HSE predicts that KCrF3 (potassium trifluorochromate(II)) (Pnma) has a calculated band gap of 3.67 eV. rev-vdW-DF2 predicts that Rb6PtGe2S8 (P-1) has a calculated band gap of 2.10 eV. HSE predicts that B2O3 (diboron trioxide) (Cmcm) has a calculated band gap of 7.33 eV. Experimentally, B2O3 (phase not stated) has a band gap of 9.0 eV. HSE predicts that Sr2Ca2Dy2NiAl2O11 (C2/m) (remark: 4f levels left out) has a calculated band gap of 4.53 eV. r²SCAN predicts that Y5NbMo2O16 (P2/c) has a calculated band gap of 1.90 eV. r²SCAN gives LaAsO (C2/m) a calculated band gap of 0.00 eV. r2SCAN+rVV10 predicts that α-MnS (Fm-3m) has a calculated band gap of 1.64 eV. DD-r2SCANH with spin-orbit coupling gives Rb4La2BiSbF16 (P1) a calculated band gap of 7.47 eV. HSE gives CaSeO3 (Pnma) a calculated band gap of 5.60 eV. HSE gives Al32O47 (P2) a calculated band gap of 4.37 eV. DD-r2SCANH with spin-orbit coupling gives CaGa2AlON3 (P3m1) a calculated band gap of 4.43 eV. HSE predicts that KAcTe2 (Fd-3m) has a calculated band gap of 2.41 eV.